IrCoSi₂ in Pmc2₁, orthorhombic by PET-OMat-S (machine-learned potential) → average volume per atom 13.0 Å^3/atom
Bi₂Se₃, two-dimensional structure, 180°-twisted bilayer, Se-on-Se stacking by HSE06 → calculated band-gap energy 1.19 eV
BiSbSeTe₂, two-dimensional structure, 2L, parallel, top-layer Te over bottom-layer Se by SevenNet-l3i5+D3(BJ) (machine-learned potential) → interlayer binding energy E_b of the two sheets 0.413 J m-2
ordered Mg₀.₅Cd₀.₅S in I-42d, tetragonal by PBEsol → average volume per atom 23.6 Å^3/atom
Pd2NiPtGe4 in Pm, 2 + 2 superlattice by PBE (remark: doubtful: it includes the strain energy of another functional's geometry) → formation energy -0.39 eV per atom
SiGeO4 in Pmma, 2 + 2 superlattice by LDA → mean interatomic distance between germanium and its 4 nearest neighbouring atoms 1.703 angstrom
PbBr2, sheet, two layers, turned 180°, Br over Pb by PBEsol → electron affinity χ 4.33 eV
VSSe, two-dimensional structure, 2L, parallel, top-layer Se over bottom-layer S by revPBE → magnetic moment 0.20 μB per atom